Simulation summary

Ta2PTe7I2 in P1, near configuration | rVV10 | interaction energy of the pair (negative for attraction): -0.438 eV
ZnAg5Nb2S8 in C222, far pair | HISS (remark: doubtful: it includes the strain energy of another functional's geometry) | interaction energy of the pair (negative for attraction): 0.031 eV
Hf8Zr2C7N in Cc, large pair separation | r2SCAN+SOC (remark: doubtful: it includes the strain energy of another functional's geometry) | interaction energy of the pair (negative for attraction): -0.001 eV
Cu7IrAl8O16 in C2/m, near configuration | PBEsol (remark: doubtful) | interaction energy of the pair (negative for attraction): -1.454 eV
AlIn8As9 in R3m, large pair separation | WC (remark: doubtful: it includes the strain energy of another functional's geometry) | interaction energy of the pair (negative for attraction): -0.055 eV
Hg6Zn3TeS5Se3 in Cm, large pair separation | PBEsol (remark: doubtful: the reference from which the result counts may be unsound) | interaction energy of the pair (negative for attraction): -0.161 eV
In7Al28As12S2Sb21 in P1, far pair | PBEsol (remark: doubtful) | interaction energy of the pair (negative for attraction): 0.063 eV
Sr3Ag3Zn7Ga in P1, close pair | HSE06 (remark: doubtful: it includes the strain energy of another functional's geometry) | interaction energy of the pair (negative for attraction): 0.026 eV
In5Al2SiSb6 in P1, far pair | r2SCAN+D3(BJ) (remark: doubtful: the reference from which the result counts may be unsound) | interaction energy of the pair (negative for attraction): 0.122 eV
In6Al5GeP10Sb2 in Cm, large pair separation | GFN1-xTB (tight binding) (remark: doubtful: it includes the strain energy of another functional's geometry) | interaction energy of the pair (negative for attraction): 0.830 eV
Ta2AlRh5 in P4/mmm, far pair | HSE06 (remark: doubtful: it includes the strain energy of another functional's geometry) | interaction energy of the pair (negative for attraction): 0.891 eV
Ti9Sc2Al25 in C2, large pair separation | HSE12s (remark: doubtful: it includes the strain energy of another functional's geometry) | interaction energy of the pair (negative for attraction): 0.646 eV
Ca7Mg2SN5 in P1, middle pair | MACE-MPA-0+D3(BJ) (machine-learned potential) (remark: doubtful: it relaxed to a cell whose proportions differ from the given one's by over 8%) | interaction energy of the pair (negative for attraction): 0.794 eV
Al4GaB7P12 in P3m1, middle pair | SCAN+rVV10 (remark: doubtful: it includes the strain energy of another functional's geometry) | interaction energy of the pair (negative for attraction): -0.509 eV
Ag4Bi2Sb2TeSe7 in P2/m, large pair separation | PBEsol | interaction energy of the pair (negative for attraction): 0.034 eV
Ba3Ti3PO8 in P1, large pair separation | CHGNet 0.3.0 (machine-learned potential) | interaction energy of the pair (negative for attraction): -1.443 eV